First-principles data

When an O3≡Ge• dangling bond near the GeO₂/Ge(001) interface (3.7 Å into the amorphous GeO2 from interface 2, total charge 0, reaction: Ge• + H2O → Ge-OH + H) is calculated with HISS (remark: one path at one site in one model; the released atom ends up bonded, not free; not checked against measurements), the transition-state energy, E_TS, with the bare neutral dangling bond and H₂O in the gas phase as the energy zero is 1.58 eV and the energy of the final state with respect to the neutral dangling bond plus free H₂O is -0.15 eV.
When the Si dangling bond with one O and two C back-bonds close to the interface between a SiO₂ overlayer and 3C-SiC(001) (0.8 Å into the 3C-SiC from interface 1, total charge 0, reaction: Si• + H2O → Si-OH + H) is calculated with DFT-HSE06 (remark: one path at one site in one model; the bonds that change differ from those named; a higher saddle may be missing; not checked against measurements), the transition-state energy, E_TS, with the bare neutral dangling bond and H₂O in the gas phase as the energy zero is 2.37 eV.